First-principles data

Within GLLB-SC, Zn3STe2 in I-4m2, No. 119 is found to have a hole conductivity effective mass (directional harmonic mean) of 0.246 m₀.

A P dopant on a Si site in PbSiGe2 in Pmm2, No. 25 (with 12.5% phosphorus) was studied in PBE (remark: doubtful), where its near-Fermi-level density of states (DOS, window half-width ≈ 0.4 eV) equals 0.151 states/eV per atom.

In experiments on the (110) surface of GaAs (F-43m), the surface energy is 0.86 J/m² (zinc-blende, (110) face). zinc blende gallium arsenide (1 1 0) in F-43m, No. 216 (8.2 Å thick layer) was studied in MS2 (remark: doubtful: it includes the strain energy of another functional's geometry), where its E_surf equals 0.69 J/m².

The (1 0 0) surface of Fe2PtPd intermetallic in I4/mmm, No. 139 (5.7 Å thick layer) was studied in PBE, where its workfunction equals 4.68 eV.

Within PET-OMAD-S (machine-learned potential), AuCuSn2 in P-3m1 is found to have a B0 of 85 GPa.

Within r2SCAN+rVV10, the (11-20) surface of magnesium zirconium nitride (MgZrN2) in R-3m, No. 166 (9.7 Å thick layer) is found to have a computed bandgap energy of 1.70 eV.

Within rSCAN, a Cr dopant on a Fe site in FeIn2S4 (iron indium sulfide) in I41/amd, No. 141 (substitution level 1/4) is found to have a near-Fermi-level density of states (DOS, window half-width ≈ 0.4 eV) of 0.360 states/eV per atom, a DOS spin polarization near EF of -30.94 %, a net spin magnetic moment per cell of 16.37 Bohr magnetons and a maximum spin magnetic moment on a single atom of 3.711 Bohr magnetons.

Within LDA, a two-dimensional crystal of MoSTe in P-3m1, No. 164 (number of layers: 3) is found to have a computed bandgap energy of 0.00 eV.

A neutral Ta monovacancy (site 2 of 2) in potassium lithium tantalum oxide (KLiTa2O6) in C2, No. 5 (30-atom supercell, referenced to the pure elements) was studied in SevenNet-0 (machine-learned potential), where its formation energy E_f equals 14.65 eV.

The (100) surface of ScInGaN3 in P21/m (11.1 Å film) was studied in PBE, where its E_surf equals 2.29 J/m².

A two-dimensional crystal of ZrSnS2Se2 in Pm, No. 6 (number of layers: 2) was studied in HSE06, where its computed min. direct gap equals 0.996 eV.

titanium tantalum niobium silicide (Ti2TaNbSi8) in Pm, No. 6 was studied in PET-MAD-S 1.6 (machine-learned potential), where its formation enthalpy equals -0.48 eV/atom.

manganese nickel sulfide (MnNiS2) in R-3m, No. 166 was studied in PET-OMat-S (machine-learned potential), where its formation enthalpy equals -0.38 eV/atom.

The (11-20) surface of mercury zinc sulfide (HgZn3S4) in P3m1, No. 156 (3.9 Å thick layer) was studied in PBEsol, where its ⟨dNN⟩ equals 2.266 Å, its film thickness (nucleus to nucleus) equals 2.653 Å and its smallest interatomic separation equals 2.237 Å.

In the lab, unstrained ZrSiO4 (amorphous) shows a band gap of 6.0 eV. Within PBE0, ZrSiO4 (zirconium silicate) in Imm2, No. 44 (-1.5% biaxial strain in the (110) plane, indexed on the ordered cell) is found to have a computed maximum gap around the Fermi energy of 7.123 eV and a computed highest occupied to lowest unoccupied eigenvalue gap of 7.123 eV.

L12 MnPt3 (1 1 1) (4.5 Å thick layer) was studied in PBEsol, where its magnetic moment per atom equals 1.14 Bohr magnetons per atom.